We ran r²SCAN + spin-orbit coupling on Ni$_{15}$PtAl$_4$ (P4/mmm) and found that its magnetic anisotropy constant is -2.77 MJ/m³ and its magnetic anisotropy energy is -0.24 meV per magnetic atom.
When Ni$_2$FeAl (I4/mmm) is calculated with r²SCAN + spin-orbit coupling, the magnetic anisotropy constant is -0.28 MJ/m³ and the magnetic anisotropy energy is -0.027 meV per magnetic atom.
We ran r²SCAN + spin-orbit coupling on La2Fe9Al (Cmmm) and found that its magnetic anisotropy constant is 1.25 MJ/m³, its magnetic anisotropy energy is 0.17 meV per magnetic atom, its magnetic anisotropy field is 2.5 T, its magnetic hardness parameter is 0.99 and its bound on the energy product is 321 kJ/m³.
We ran r²SCAN + spin-orbit coupling on Zr$_3$MnFe$_8$ (R3m) and found that its magnetic anisotropy constant is -0.11 MJ/m³.